Computed values

LDA run on GaScO3(100) surface (C2/m), 12.7 Å film (remark: doubtful: it includes the strain energy of another functional's geometry) finished: surface energy = 0.75 J/m2
PBE run on SnO2 (P3221), (0001) surface, 6.3 Å film (remark: doubtful: it includes the strain energy of another functional's geometry) finished: surface energy = 1.00 J/m2